DFT-PBEsol gives Pd3Sn (Fm-3m) an energy of formation of -0.5 eV per atom.
DFT-PBEsol predicts that zinc gallium tin antimonide (ZnGaSnSb3) (No. 44) has a density of states within about 0.2 eV of the Fermi level of 0.052 states/eV per atom, a shear modulus (Hill average) of 24.27 GPa, a Young's modulus (Hill average) of 62.34 GPa, a Poisson's ratio (Hill average) of 0.284, a longitudinal speed of sound in a polycrystal of 3.774 km/s and a transverse speed of sound in a polycrystal of 2.071 km/s.
DFT-PBEsol predicts that silver aluminum selenide (AgAlSe2) (No. 140) (with the lattice vectors of NaAlSe2) has a mean distance to the nearest neighbour of 2.615 Å and a mean distance from the Ag site to its 10 nearest neighbours of 3.192 Å.
rVV10 gives TaNb2Se6H3 (No. 9) a bulk modulus of 53 GPa.
DFT-PBEsol gives Ta11W intermetallic (No. 65) ((001) in-plane biaxial strain of +3%) a density of states within about 0.4 eV of the Fermi level of 1.246 states/eV per atom, an energy relative to the unstrained cell of 24.63 meV/atom and a mean in-plane stress, positive in tension of 6.959 GPa.
WC predicts that FeCuC5N6O (I4mm) (+0.8% biaxial strain in the (110) plane) has a largest spin moment on one atom of 0.620 μB.
HISS gives CoRh6Pt intermetallic (No. 123) a theoretical band gap of 0.0 eV.
DFT-PBEsol gives YCu2AlIn intermetallic (No. 107) (at 5 GPa) a density of states within about 0.2 eV of the Fermi level of 0.524 states/eV per atom.
DFT-PBEsol gives Nb2Ni (P4/nmm) (remark: without LO-TO splitting) a top optical phonon of 250 cm⁻¹.
DFT-PBEsol predicts that iron iridium arsenide (FeIrAs) (No. 189) (with the lattice vectors of FeCoAs) has a density of states within about 0.2 eV of the Fermi level of 0.346 states/eV per atom, a spin polarisation near the Fermi level of -69.44 %, a largest spin moment on one atom of 1.976 μB, a magnetocrystalline anisotropy (positive for an easy axis) of -0.386 meV/atom, a magnetocrystalline anisotropy per volume (positive for an easy axis) of -5.217 MJ/m³ and an orbital moment of the most magnetic element of 0.014 μB.
PET-MAD-S 1.6 (machine-learned potential) predicts that AgCuAl2S4 (I-42m) has an energy of formation of -0.9 eV per atom.
DFT-r2SCAN gives AgZn5 (Cmmm) (+1.2% biaxial strain in the (001) plane) a longest distance from Zn to its first shell of neighbours of 2.839 Å and a strain normal to the (001) plane of -1.204 %.
DFT-r2SCAN predicts that In4SbTe3S (No. 8) has a density of 6.252 g/cm³, a mean distance to the nearest neighbour of 2.818 Å, a lattice constant a of 13.99 Å, a lattice constant b of 4.174 Å, a lattice constant c of 10.33 Å and a β of the conventional cell of 118.7 °.
DFT-PBEsol predicts that CrIr2Co (Pmmn) has a lattice constant a of 4.117 Å, a lattice constant b of 5.308 Å, a lattice constant c of 4.506 Å, a density of 16.70 g/cm³ and a mean distance to the nearest neighbour of 2.529 Å.
rev-vdW-DF2 predicts that ordered SbScSe1.5Te1.5 (No. 160) ((0001) in-plane biaxial strain of -0.5%) has a volume of 28 Å³ per atom.
DFT-HSE06 predicts that Ti2Fe2RhPdAl2 (No. 115) (remark: doubtful: it includes the strain energy of another functional's geometry) has an energy of formation of -0.6 eV per atom.
PET-OMat-S (machine-learned potential) gives Cr3Si-type Nb3Sb (-1% strain applied along the [001] axis) an energy relative to the unstrained cell of 0.935 meV/atom and a uniaxial stress, positive in tension of -1.517 GPa.
SG4 predicts that HgAlN3O6 (No. 146) has a hole mass (harmonic mean over directions) of 3.895 m_e.
r2SCAN+D3(BJ) predicts that CBr4 (C2/c) (at 8 GPa) has a hole mass (harmonic mean over directions) of 1.850 m_e.
rev-vdW-DF2 predicts that lithium bismuth oxide (LiBiO2) (No. 129) has a mean electron mass of 0.20 electron masses.
HSE06@PBE predicts that monoclinic HfO2 ((001) in-plane biaxial strain of -1.5%) has a theoretical band gap of 5.9 eV. Measurements on unstrained HfO2 (monoclinic, P21/c) find a band gap of 5.8 eV.
DFT-r2SCAN predicts that Ti7Pb intermetallic (No. 139) has a density of 6.245 g/cm³, a mean distance to the nearest neighbour of 2.865 Å, a lattice constant a of 4.061 Å, a lattice constant c of 17.48 Å and a mean distance from the Pb site to its 12 nearest neighbours of 3.007 Å.
r2SCAN+SOC predicts that Y3PdIn5 (P-62m) (+0.75% uniaxial strain along [1-100]) has a density of states within about 0.2 eV of the Fermi level of 0.291 states/eV per atom, an energy relative to the unstrained cell of 0.428 meV/atom and a uniaxial stress, positive in tension of 0.750 GPa.
DFT (LDA) gives SiCl4 (I-43m) (at 1.5 GPa) an onset of strong absorption (10 per μm) of 6.033 eV, a reflectance at 589 nm of 7.850 %, a refractive index at 589 nm of 1.778, an extinction coefficient at 589 nm of 0.000, a refractive index at 193 nm of 2.376 and an extinction coefficient at 193 nm of 0.286.